First-principles data

At the r2SCAN level, KIrSe2 [P-3m1] shows a formation energy of -0.77 eV per atom.

At the BEEF-vdW level, orthorhombic Rb2SiSb2 [Ibam, no. 72] shows a formation energy of -0.31 eV per atom.